DFT results

Calculations on CuC4N3 in P21 with r2SCAN+D4 yield a ρ of 2.26 g/cc and an energy relative to the most stable decomposition products of 474 meV/atom.
With PET-OMAD, we obtain for Hf4Zr4N in P-3m1 a temperature derivative of pressure at constant volume and 300 K from a machine-learned interatomic potential of 2.26 MPa/K.
Calculations on Ba3Ho4O9 in R-3c with hybrid DFT (HSE06) (remark: 4f levels left out) yield a theoretical Eg^dir of 5.31 eV.
With hybrid DFT (HSE06), we obtain for Rb3AgO in P63/mmc a magnetic moment of 0.0 μB/atom.
Calculations on Cs3LuGe3O9 in Cmcm with DFT (r2SCAN) yield a static εr of 9.
Calculations on Rb3Co2H9 in R3m with DFT (r2SCAN) yield a ρ of 3.16 g/cc, an energy relative to the most stable decomposition products of -27 meV/atom and an E_coh of 2.56 eV atom⁻¹.
With r2SCAN+rVV10, we obtain for SbAs in R3m a solar absorptivity of a planar surface of 36 %, a plasmonic quality factor −ε1/ε2 at 633 nm of 0.00, a reflectance at 633 nm of 63 %, a visible light transmittance of a film 10 nm thick of 10 %, a reflectance difference between polarizations at 633 nm of 11 points and an imaginary part of the interband dielectric function averaged over 800–2500 nm of 48.7.
Calculations on SrPdSbAs in Ama2 with the learned potential PET-MAD, at its own relaxed structure and not DFT's yield a MLIP-relaxed volume of 27.07 Å3/atom, an E_f (MLIP energies, MLIP-relaxed geometries) of -0.794 eV atom⁻¹ and an energy relative to competing phases from a machine-learning potential at its own optimized geometries of 83 meV/atom.
Calculations on KInO2 in P63/mmc (carriers: electrons) with PBEsol, with HSE06's band energies yield a conduction-band density-of-states mass from the HSE06 band structure of 0.33 m_0.
With hybrid DFT (HSE06), we obtain for Cs3IO5 in Cmcm a theoretical Eg^dir of 4.09 eV, a ρ of 4.90 g/cc and an energy relative to the most stable decomposition products of -57 meV/atom.
Calculations on Tm2AlB6 in Pbam with DFT (r2SCAN) yield a ρ of 7.62 g/cc, an energy relative to the most stable decomposition products of -5 meV/atom and an electronic density of states at the Fermi level N(EF) of 0.19 per eV per atom.
Calculations on Pd2SbTe in P-6m2 with r2SCAN+rVV10 yield an enthalpy of formation of -0.4 eV atom⁻¹.
Calculations on BaCaLaH7 in P3m1 with DFT (r2SCAN) yield a mean atomic volume of 14 Å3/atom.
Calculations on BaSn2Bi2Sb2 in R-3m with hybrid DFT (HSE06) yield a theoretical electronic band gap of 0.0 eV.
With DFT (r2SCAN), we obtain for BaSn3 in P63/mmc a maximum phonon frequency ω_max at the Gamma point (no NAC) of 146 cm^-1, a min. optical phonon freq. of 53 cm^-1 and a frequency of Ba vibrating in phase with its periodic images of 75 cm^-1.
With DFT (r2SCAN), we obtain for Ba2TiNbO5S in P4mm a magnetic moment of 0.0 μB/atom.
With DFT (r2SCAN), we obtain for HfTaZn4 in P-6m2 a mean atomic volume of 15 Å3/atom.
Calculations on Ba2CaBr6 in P-62m with r2SCAN, of the electrons alone, at long wavelengths yield an index of refraction of 1.896 and a birefringence of 0.035.
With r2SCAN+rVV10, we obtain for Tl3OBr in P63/mmc a max(⟨me*⟩, ⟨mh*⟩) of 0.43 m_0.
Calculations on HgMoO4 in Pmn21 with DFT (r2SCAN) yield an electronic contribution to the dielectric constant from r2SCAN of 4.01.
With PBEsol with the coupling to phonons, we obtain for TaCdPbSb in P4/nmm a linear specific heat coefficient of 6.68 mJ/(mol K²).
With r2SCAN+rVV10 with independent particles and HSE06's gap, where absorption reaches 1 per μm, we obtain for PtSc6Br10 in P-1 (remark: by direct transitions alone, 0.14 eV above the indirect gap) an absorption onset (α = 1 μm⁻¹) of 1.42 eV.
With r2SCAN+rVV10, we obtain for AlPS4 in I222 an effective mass of electrons of 1.05 m_0.
Calculations on TiPN3 in Cc (temperature: 300) with Boltzmann equation in PET-MAD, on a structure that the potential relaxed and DFT didn't yield a coherence fraction κC/κL at 300 K (MLIP, BTE) of 3 %, a fraction of the scattering of heat-carrying phonons arising from four-phonon (4ph) processes at 300 K in a Boltzmann transport calculation with a machine learning interatomic potential (MLIP) of 6 % and a phonon mean free path at which the normalized cumulative κL reaches 0.5 (BTE with an MLFF, T = 300 K) of 34.3 nm.
Calculations on Li2AuAlP2 in Ibam with r2SCAN+rVV10 yield a magnetic moment of 0.0 μB/atom.
With r2SCAN+rVV10, we obtain for RbHgScSe3 in Cmcm a ρ of 5.71 g/cc, an energy relative to the most stable decomposition products of 37 meV/atom and an E_coh of 3.61 eV atom⁻¹.
Calculations on Zr6CoSb2 in P-62m with DFT (r2SCAN) yield a room-temperature resistivity of 57 μΩ-cm.
With r2SCAN+D4, we obtain for CdAtIO6 in P212121 a magnetic moment of 0.0 μB/atom.
With a learned potential, quasi-harmonic to first order, on a structure that the potential relaxed and DFT didn't, we obtain for PrNi2As2 in I4/mmm a coefficient of linear thermal expansion parallel to c at 300 K (machine learning force field) of 11.4 ppm/K.
With DFT (r2SCAN), we obtain for Hf2Zr3Ir3N in P4/mmm a theoretical electronic band gap of 0.0 eV.
With DFT (r2SCAN), we obtain for Ba2HgZnN2 in I4/mmm a mean atomic volume of 21 Å3/atom.
With r2SCAN+D4, we obtain for AsIO2F4 in C2 a theoretical electronic band gap of 2.3 eV.